Simulation summary

r2SCAN run on GeRu2 in Pnma finished: average volume per atom = 13.8 Å³/atom